Calculated properties

According to ωB97M-V//ωB97X-D3(BJ), gaseous InMe(OH)2 (name: dihydroxo(methyl)indium) has a change in the cation's energy on relaxing from the neutral's geometry of -1.09 eV. According to r²SCAN+rVV10, a free-standing (001) slab of monoclinic (P21/c) HfO2 with 6 cation layers (with 1 adsorbed NH3 per face in a 26 Å² surface unit cell) (remark: not checked against measurements; sensitive to the arrangement of H) has a change from the bulk in the spacing between cation layers 1 and 2 (counted from the face with the higher vacuum level) of 0.4 %, a change from the bulk in the spacing between cation layers 2 and 3 (counted from the face with the higher vacuum level) of 0.2 %, a change from the bulk in the spacing between cation layers 3 and 4 (counted from the face with the higher vacuum level) of 0.2 %, a change from the bulk in the spacing between cation layers 4 and 5 (counted from the face with the higher vacuum level) of 0.1 % and a change from the bulk in the spacing between cation layers 5 and 6 (counted from the face with the higher vacuum level) of -0.5 %. According to RPBE//rev-vdW-DF2, N2H4 adsorbed on Mo(110) with a precoverage of 2.7 CH2CHCH2 nm⁻² (in-plane cell area 1.12 nm²) (remark: the same calculation in rev-vdW-DF2 missed its lab check on clean surfaces) has an adsorption energy (negative if bound) of -0.18 eV and a change in adsorption energy from the clean surface (positive if weaker) of 0.73 eV. According to rev-vdW-DF2, CCHCHCHO adsorbed on the Ru (10-11) facet (remark: this method missed its lab check) has a formation energy (against CH4(g), H2O(g) and H2(g)) of 2.88 eV. At the HSE06 on r²SCAN geometries level, a Zn atom (bonded to 4 O; 3.17 Å from the defect) at an O vacancy holding one H (charge -1; as H on metal; the missing O was bonded to 1 In, 1 Ga and 1 Zn; nearest metals In at 1.5 Å, Ga at 1.7 Å, Zn at 1.9 Å, Zn at 3.4 Å and Zn at 3.4 Å) in low-density amorphous structure of InGaZnO4 at 5.24 grams per cubic centimetre (remark: such values missed their lab check; a learned potential made the glass; metals trap two of the electrons, and in HSE06 such forms are almost never as stable as charge +1) shows a quadrupole coupling C_Q of ⁶⁷Zn of -13.3 MHz. At the r2SCAN meta-GGA level, an excess Ag atom in non-crystalline As2Se3 (for q = 0, averaged over cells with only the lowest-energy site of each counted) (remark: not checked against measurements; a learned potential made the glass; charge or spin leaves the guest in some cells; the guest binds to a flaw of the glass in some cells) shows a solution energy (against bulk Ag) of 0.31 eV and a solution energy (against a free Ag atom) of -2.56 eV. At the r²SCAN+rVV10 level, anatase TiO2 (101) (bulk I41/amd, free-standing slab, 4 cation layers) (2×1 cell, with 2 × (O replaced by 2 F) on each face per 39 Å² cell) (remark: the same calculation in HSE06 missed its lab check; the k-mesh can miss a band edge) shows an ionisation energy (from the bulk band edge, mean of both faces) of 9.54 eV. According to r²SCAN+rVV10, Mo(CO)6 adsorbed on a full inhibitor layer of pyridine (bound by pyridine → pyridine*; 0.9 per nm²) on amorphous Al2O3 with 7.2 OH/nm² (A = 1.11 nm² per cell) (remark: not checked against measurements; one patch of a glass that a learned potential made; the slab has a lower form) has a molecular adsorption energy (negative if bound) of -0.89 eV. According to r2SCAN meta-GGA, N at the asymmetric 31° grain boundary (-5 -3 4)/(-3 2 1) in θ-CuAl2 (lowest arrangement found, 3.63 solute atoms per nm²) (remark: not checked against measurements; the solute changed the boundary's structure) has a segregation energy from its most stable site in bulk CuAl2 (negative if bound) (mean per solute atom) of -0.35 eV. At the rev-vdW-DF2 level, Ni substituting for one Ti atom at a depth of 1.8 Å in Si-terminated C54 TiSi2(111) (a < b < c setting) (remark: this method missed its lab check on pure metals; the clean surface is partly reconstructed) shows a substitution energy (Ni taken from ferromagnetic solid Ni, Ti returned to solid Ti) of 1.64 eV and a segregation energy (from the like site 4.7 Å deep, negative if this site is favored) of -0.40 eV. According to ωB97M-V without VV10//ωB97X-D3(BJ), gaseous ZnCl2(NH3) (name: amminedichlorozinc) (remark: not checked against measurements) has a mean static electronic polarizability of 9.66 Å³. At the PBEsol (partly with r²SCAN force constants) + T-matrix and Boltzmann transport level, Mg on In's site in zinc-blende InP (space group F-43m) (charge -1, no free-carrier scattering, 1e20 defects/cm³) (remark: the same calculation in r2SCAN missed its lab check on dopants that give free carriers; the defect's scattering is probably a little low; the change in the bonds probably reaches beyond the atoms calculated) shows a lattice thermal conductivity at 300 K (with only the defect's force-constant change) of 35.2 W/(m K).